DFT results

Crystal; Symmetry; Case; Functional; Remark; Result; experiment
Ag3Cu2Al2; R3m; (11-20) surface, 4.2 Å film; PBEsol; -; density of states N(E) averaged over approximately EF ± 0.2 eV 0.474 states/eV per atom; -
zirconium tin nitride (Zr3SnN); #63; oxygen at the nitrogen position (O_N), 1 out of 6; r²SCAN; -; density of states N(E) averaged over approximately EF ± 0.4 eV 0.477 states/eV per atom; -
WTe3O12; #148; -; LDA; doubtful: it includes the strain energy of another functional's geometry; heat of formation -1.57 eV per atom; -
holmium ruthenium silicide (HoRu2Si2); #139; -; optPBE-vdW; -; "density of states N(E) averaged over approximately EF ± 0.2 eV 1.053 states/eV per atom; spin polarisation of the electronic states near the Fermi level -49.82 %; maximum site-projected spin moment 3.592 μB"; ordered moment = 9.25 μB (for Ho)
intermetallic NiAgBi2; #164; (10-10) slab, 11.1 Å thick film; PBEsol; -; E_surf 0.70 J/m^2; -
potassium vanadium bromide (K2VBr6); #12; (110) slab, 11.7 Å thick film; r²SCAN+SOC; -; "maximum site-projected spin moment 1.097 μB; magnitude of the largest atomic orbital magnetic moment 0.016 μB"; -
ordered Ga0.2Al0.8P0.8As0.2; #82; antimony at the phosphorus position (Sb_P), 1 out of 16; r²SCAN; -; substitution energy 1.29 eV; -
BiScZrLa2Sb; #44; -; PET-OMat-S (machine-learned potential); -; average volume per atom 29.2 Å^3/atom; -
scandium titanium arsenide (Sc2TiAs3); #139; (110) slab, 5.3 Å thick film; r²SCAN; -; density of states N(E) averaged over approximately EF ± 0.2 eV 0.373 states/eV per atom; -
nickel zinc germanide (Ni6Zn2Ge); #189; (10-10) slab, 17.6 Å thick film; HSE06; -; E_vac − EF 4.59 eV; -
titanium molybdenum carbide (Ti5MoC6); #12; (010) slab, 13.7 Å thick film; WC; -; density of states N(E) averaged over approximately EF ± 0.2 eV 0.349 states/eV per atom; -
Zr2Hf4C3O2; #5; -; LDA; -; calculated band-gap energy 0.00 eV; -
AgCu7; Fmmm; Zn substituting for Ag, 1 in 4; r²SCAN+SOC; -; density of states N(E) averaged over approximately EF ± 0.4 eV 0.286 states/eV per atom; -
Ga2CaAs2O7; #155; -; PBEsol; -; average volume per atom 15.2 Å^3/atom; -
hexagonal MgB2; -; -; PBEsol; -; density of states N(E) averaged over approximately EF ± 0.4 eV 0.231 states/eV per atom; -
scandium silver tin sulfide (ScAgSnS4); #74; -; r²SCAN; -; "cell parameter a 7.579 Å; length of lattice vector b 7.639 Å; cell parameter along the c axis 10.77 Å"; -